## amorphous In-Ga-Zn oxide (In:Ga:Zn = 2:1:2), O atom (bonded to 1 In and 3 Ga; 3.34 Å from the defect) at interstitial H (charge +1; as a hydroxyl; nearest metals Ga at 2.3 Å, Zn at 2.4 Å, Ga at 2.5 Å, Ga at 2.9 Å and In at 3.3 Å)
LAK on r²SCAN geometries results
remark: such values missed their lab check; a learned potential made the glass; includes a lasting rearrangement of the glass
electric quadrupole coupling constant C_Q of the O-17 nucleus: -2.21 MHz

## amorphous phase of In-Ga-Zn-O with 1:3:6 cation stoichiometry, O atom (bonded to 1 Ga and 3 Zn; 3.54 Å from the defect) at an O vacancy (charge +2; the missing O was bonded to 1 Ga and 3 Zn; nearest metals Ga at 2.1 Å, Zn at 2.4 Å, Zn at 2.4 Å, Zn at 2.6 Å and Zn at 2.9 Å)
LAK on r²SCAN geometries results
remark: such values missed their lab check; a learned potential made the glass; includes a lasting rearrangement of the glass
electric quadrupole coupling constant C_Q of the O-17 nucleus: 3.15 MHz

## amorphous Ga2O3, O atom (bonded to 3 Ga; 2.66 Å from the defect) at an O vacancy holding two H (charge 0; as two H on metals; the missing O was bonded to 3 Ga; nearest metals Ga at 1.7 Å, Ga at 1.9 Å, Ga at 2.1 Å, Ga at 2.9 Å and Ga at 3.2 Å)
HSE06 on r²SCAN geometries results
remark: such values missed their lab check; a learned potential made the glass
electric quadrupole coupling constant C_Q of the O-17 nucleus: 4.01 MHz

## amorphous phase of In-Ga-Zn-O with 5:1:6 cation stoichiometry, O atom (bonded to 2 In and 2 Zn at 2.01 to 2.32 Å), defect-free, quenched sample 2
r²SCAN results
remark: such values missed their lab check; a learned potential made the glass
electric quadrupole coupling constant C_Q of the O-17 nucleus: 1.96 MHz
quadrupole asymmetry parameter η: 0.28

## underdense amorphous InGaZnO4 of density 5.24 g/cm³, O atom (bonded to 2 In and 2 Zn; 3.02 Å from the defect) at an O vacancy holding one H (charge +1; as H on metal; the missing O was bonded to 2 In and 1 Zn; nearest metals In at 2.0 Å, In at 2.1 Å, Zn at 2.2 Å, Zn at 3.1 Å and Ga at 3.2 Å)
HSE06 on r²SCAN geometries results
remark: such values missed their lab check; a learned potential made the glass; the sign means little, as η is near 1
electric quadrupole coupling constant C_Q of the O-17 nucleus: -4.28 MHz

## a-Ga-Zn-O (cation ratio Ga:Zn = 1:2), O atom (bonded to 4 Zn; 3.11 Å from the defect) at an O vacancy (charge +2; the missing O was bonded to 4 Zn; nearest metals Zn at 2.1 Å, Zn at 2.4 Å, Zn at 2.5 Å, Zn at 2.9 Å and Ga at 3.0 Å)
r²SCAN results
remark: such values missed their lab check; a learned potential made the glass; includes a lasting rearrangement of the glass; the sign means little, as η is near 1
electric quadrupole coupling constant C_Q of the O-17 nucleus: -2.29 MHz
quadrupole asymmetry parameter η: 0.92

## amorphous In-Zn oxide (In:Zn = 1:3), O atom (bonded to 4 Zn at 1.96 to 2.14 Å), defect-free, quenched sample 3
r²SCAN with semicore states results
remark: such values missed their lab check; a learned potential made the glass; the sign means little, as η is near 1
electric quadrupole coupling constant C_Q of the O-17 nucleus: -2.21 MHz

## amorphous phase of In-Ga-Zn-O with 1:3:2 cation stoichiometry, O atom (bonded to 1 In, 2 Ga and 1 Zn; 2.87 Å from the defect) at an O vacancy holding one H (charge -1; as H on metal; the missing O was bonded to 3 Ga and 1 Zn; nearest metals Ga at 2.0 Å, Ga at 2.2 Å, Ga at 2.4 Å, Zn at 2.4 Å and Ga at 3.0 Å)
HSE06 on r²SCAN geometries results
remark: such values missed their lab check; a learned potential made the glass; it may ionize in a larger cell; metals trap two of the electrons, and in HSE06 such forms are almost never as stable as charge +1; includes a lasting rearrangement of the glass
electric quadrupole coupling constant C_Q of the O-17 nucleus: 3.36 MHz

## amorphous phase of In-Ga-Zn-O with 4:2:3 cation stoichiometry, O atom (bonded to 1 In, 2 Ga and 1 Zn at 1.88 to 2.18 Å), defect-free, quenched sample 3
HSE06 on r²SCAN geometries results
remark: such values missed their lab check; a learned potential made the glass
electric quadrupole coupling constant C_Q of the O-17 nucleus: 3.05 MHz

## a-In-Ga-O (cation ratio In:Ga = 1:2), O atom (bonded to 1 In and 2 Ga at 1.85 to 2.23 Å), defect-free, quenched sample 1
r²SCAN results
remark: such values missed their lab check; a learned potential made the glass
electric quadrupole coupling constant C_Q of the O-17 nucleus: -3.86 MHz
quadrupole asymmetry parameter η: 0.29

## amorphous phase of In-Ga-Zn-O with 2:1:1 cation stoichiometry, O atom (bonded to 3 Ga; 2.87 Å from the defect) at interstitial H (charge -1; as a hydroxyl; nearest metals Ga at 2.4 Å, Zn at 2.6 Å, Ga at 2.6 Å, Ga at 2.6 Å and In at 2.9 Å)
HSE06 on r²SCAN geometries results
remark: such values missed their lab check; a learned potential made the glass; the structure isn't a minimum in HSE06; metals trap two of the electrons, and in HSE06 such forms are almost never as stable as charge +1; includes a lasting rearrangement of the glass
electric quadrupole coupling constant C_Q of the O-17 nucleus: 5.01 MHz

## a-In-Zn-O (cation ratio In:Zn = 1:2), O atom (bonded to 1 In and 3 Zn; 2.52 Å from the defect) at an O vacancy holding two H (charge 0; as two H on metals; the missing O was bonded to 2 In and 2 Zn; nearest metals Zn at 1.9 Å, In at 2.1 Å, In at 2.2 Å, Zn at 3.0 Å and Zn at 3.3 Å)
HSE06 on r²SCAN geometries results
remark: such values missed their lab check; a learned potential made the glass
electric quadrupole coupling constant C_Q of the O-17 nucleus: -2.21 MHz

## amorphous phase of In-Ga-Zn-O with 1:1:4 cation stoichiometry, O atom (bonded to 1 In and 3 Zn; 3.30 Å from the defect) at an O vacancy holding one H (charge +1; as H on metal; the missing O was bonded to 4 Zn; nearest metals Zn at 2.1 Å, Zn at 2.3 Å, Zn at 2.4 Å, Zn at 2.6 Å and Zn at 3.3 Å)
HSE06 on r²SCAN geometries results
remark: such values missed their lab check; a learned potential made the glass; includes a lasting rearrangement of the glass; the sign means little, as η is near 1
electric quadrupole coupling constant C_Q of the O-17 nucleus: 2.04 MHz

## amorphous phase of In-Ga-Zn-O with 1:2:1 cation stoichiometry, O atom (bonded to 2 Ga and 1 Zn; 3.43 Å from the defect) at interstitial H (charge -1; as a hydroxyl; nearest metals Zn at 2.4 Å, Ga at 2.5 Å, Zn at 2.6 Å, Ga at 2.7 Å and Zn at 2.7 Å)
HSE06 on r²SCAN geometries results
remark: such values missed their lab check; a learned potential made the glass; it may ionize in a larger cell; metals trap two of the electrons, and in HSE06 such forms are almost never as stable as charge +1
electric quadrupole coupling constant C_Q of the O-17 nucleus: 4.82 MHz

## amorphous phase of In-Ga-Zn-O with 5:1:3 cation stoichiometry, O atom (bonded to 2 In and 2 Zn; 3.79 Å from the defect) at an O vacancy (charge +2; the missing O was bonded to 1 Ga and 2 Zn; nearest metals Zn at 2.4 Å, Ga at 2.5 Å, Zn at 2.7 Å, Zn at 3.0 Å and Zn at 3.4 Å)
r²SCAN results
remark: such values missed their lab check; a learned potential made the glass; includes a lasting rearrangement of the glass; the sign means little, as η is near 1
electric quadrupole coupling constant C_Q of the O-17 nucleus: -1.04 MHz
quadrupole asymmetry parameter η: 0.94

## amorphous phase of In-Ga-Zn-O with 1:4:1 cation stoichiometry, O atom (bonded to 3 Ga; 2.84 Å from the defect) at interstitial H (charge +1; as a hydroxyl; nearest metals Ga at 2.4 Å, Ga at 2.5 Å, Ga at 2.6 Å, Ga at 2.6 Å and In at 2.7 Å)
LAK on r²SCAN geometries results
remark: such values missed their lab check; a learned potential made the glass
electric quadrupole coupling constant C_Q of the O-17 nucleus: 4.28 MHz

## a-In-Ga-O (cation ratio In:Ga = 1:1), O atom (bonded to 1 In and 2 Ga; 3.12 Å from the defect) at an O vacancy holding one H (charge -1; as H on metal; the missing O was bonded to 3 In and 1 Ga; nearest metals In at 2.0 Å, Ga at 2.1 Å, In at 2.2 Å, In at 2.4 Å and Ga at 3.2 Å)
r²SCAN results
remark: such values missed their lab check; a learned potential made the glass; it may ionize in a larger cell; metals trap two of the electrons, and in HSE06 such forms are almost never as stable as charge +1
electric quadrupole coupling constant C_Q of the O-17 nucleus: 5.17 MHz
quadrupole asymmetry parameter η: 0.29

## a-In-Ga-O (cation ratio In:Ga = 1:5), O atom (bonded to 1 In and 2 Ga; 3.51 Å from the defect) at interstitial H (charge -1; as a hydroxyl; nearest metals Ga at 2.5 Å, In at 2.6 Å, Ga at 2.7 Å, Ga at 3.0 Å and Ga at 3.1 Å)
LAK on r²SCAN geometries results
remark: such values missed their lab check; a learned potential made the glass; metals trap two of the electrons, and in HSE06 such forms are almost never as stable as charge +1
electric quadrupole coupling constant C_Q of the O-17 nucleus: 4.36 MHz

## amorphous In-Ga-Zn oxide (In:Ga:Zn = 2:2:1), O atom (bonded to 1 In, 1 Ga and 2 Zn; 3.72 Å from the defect) at interstitial H (charge +1; as a hydroxyl; nearest metals Ga at 2.4 Å, Zn at 2.5 Å, Ga at 2.5 Å, Ga at 2.8 Å and In at 2.9 Å)
HSE06 on r²SCAN geometries results
remark: such values missed their lab check; a learned potential made the glass; includes a lasting rearrangement of the glass; the sign means little, as η is near 1
electric quadrupole coupling constant C_Q of the O-17 nucleus: -1.55 MHz

## amorphous phase of In-Ga-Zn-O with 2:1:3 cation stoichiometry, O atom (bonded to 1 In and 3 Zn at 1.90 to 2.18 Å), defect-free, quenched sample 1
r²SCAN results
remark: such values missed their lab check; a learned potential made the glass
electric quadrupole coupling constant C_Q of the O-17 nucleus: 3.09 MHz
quadrupole asymmetry parameter η: 0.10

## a-In-Zn-O (cation ratio In:Zn = 1:1), O atom (bonded to 1 In and 3 Zn; 2.77 Å from the defect) at an O vacancy (charge +2; the missing O was bonded to 1 In and 3 Zn; nearest metals Zn at 2.0 Å, Zn at 2.2 Å, Zn at 2.5 Å, In at 2.6 Å and Zn at 3.4 Å)
HSE06 on r²SCAN geometries results
remark: such values missed their lab check; a learned potential made the glass
electric quadrupole coupling constant C_Q of the O-17 nucleus: -2.57 MHz

## amorphous phase of In-Ga-Zn-O with 10:1:1 cation stoichiometry, O atom (bonded to 4 In at 2.16 to 2.29 Å), defect-free, quenched sample 1
r²SCAN results
remark: such values missed their lab check; a learned potential made the glass
electric quadrupole coupling constant C_Q of the O-17 nucleus: -1.70 MHz
quadrupole asymmetry parameter η: 0.40

## a-Ga-Zn-O (cation ratio Ga:Zn = 1:1), O atom (bonded to 2 Ga and 2 Zn; 2.71 Å from the defect) at an O vacancy holding one H (charge +1; as H on metal; the missing O was bonded to 2 Ga and 1 Zn; nearest metals Zn at 1.9 Å, Ga at 2.1 Å, Ga at 2.2 Å, Ga at 3.2 Å and Zn at 3.2 Å)
LAK on r²SCAN geometries results
remark: such values missed their lab check; a learned potential made the glass
electric quadrupole coupling constant C_Q of the O-17 nucleus: -2.21 MHz

## a-In-Zn-O (cation ratio In:Zn = 5:1), O atom (bonded to 4 In at 2.18 to 2.50 Å), defect-free, quenched sample 2
LAK on r²SCAN geometries results
remark: such values missed their lab check; a learned potential made the glass
electric quadrupole coupling constant C_Q of the O-17 nucleus: 4.13 MHz

## a-Ga-Zn-O (cation ratio Ga:Zn = 5:1), O atom (bonded to 3 Ga; 3.75 Å from the defect) at interstitial H (charge +1; as a hydroxyl; nearest metals Ga at 2.5 Å, Zn at 2.6 Å, Ga at 2.8 Å, Ga at 3.4 Å and Zn at 3.5 Å)
HSE06 on r²SCAN geometries results
remark: such values missed their lab check; a learned potential made the glass; includes a lasting rearrangement of the glass
electric quadrupole coupling constant C_Q of the O-17 nucleus: 5.45 MHz

## amorphous phase of In-Ga-Zn-O with 3:1:2 cation stoichiometry, O atom (bonded to 1 In and 3 Zn; 3.94 Å from the defect) at an O vacancy (charge +2; the missing O was bonded to 1 In, 1 Ga and 2 Zn; nearest metals Zn at 2.3 Å, In at 2.7 Å, Zn at 2.7 Å, Ga at 2.9 Å and Ga at 3.3 Å)
LAK on r²SCAN geometries results
remark: such values missed their lab check; a learned potential made the glass
electric quadrupole coupling constant C_Q of the O-17 nucleus: 1.89 MHz

## amorphous phase of In-Ga-Zn-O with 2:3:1 cation stoichiometry, O atom (of a hydroxyl; neighbours Ga at 2.05 Å (which has 5 O), Ga at 2.09 Å (6 O), In at 2.38 Å (5 O); H at 0.969 Å; 0.97 Å from the defect) at interstitial H (charge -1; as a hydroxyl; nearest metals Ga at 2.3 Å, Ga at 2.4 Å, Ga at 2.5 Å, In at 2.5 Å and In at 2.8 Å)
LAK on r²SCAN geometries results
remark: such values missed their lab check; a learned potential made the glass; it may ionize in a larger cell; metals trap two of the electrons, and in HSE06 such forms are almost never as stable as charge +1
electric quadrupole coupling constant C_Q of the O-17 nucleus: -5.63 MHz
quadrupole asymmetry parameter η: 0.17